DFT results

r2SCAN meta-GGA run on ordered K0.4Na0.6Br [C2/m] finished: avg. 1NN shell distance (Na site) = 2.924 Å
r2SCAN meta-GGA run on Na2SnSeTe [P21/m] finished: avg. 1NN shell distance (Na site) = 3.179 Å